First-principles data

Compound, Method, Remark, Result
amorphous Si71P29 oxide, r²SCAN+rVV10, a learned potential made the glass; this method failed its lab check; its conductivities tend to be low, vibrational thermal conductivity at 100 K in the Allen–Feldman model 0.384 W/(m·K); vibrational thermal conductivity at 150 K in the Allen–Feldman model 0.535 W/(m·K); vibrational thermal conductivity at 200 K in the Allen–Feldman model 0.643 W/(m·K); vibrational thermal conductivity at 250 K in the Allen–Feldman model 0.722 W/(m·K); vibrational thermal conductivity at 400 K in the Allen–Feldman model 0.868 W/(m·K); vibrational thermal conductivity at 500 K in the Allen–Feldman model 0.923 W/(m·K)
amorphous 59In2O3·24Ga2O3·17Al2O3, DFT (r2SCAN), a learned potential made the glass, static dielectric constant ε0 13.826
amorphous 65Al2O3·35Ta2O5, r²SCAN+rVV10, a learned potential made the glass, mean Born effective charge of aluminum 3.00 e; mean Born effective charge of oxygen -2.04 e; mean Born effective charge of tantalum 5.19 e
amorphous As28Ge25Se47, DFT (r2SCAN), a learned potential made the glass, static dielectric constant ε0 11.958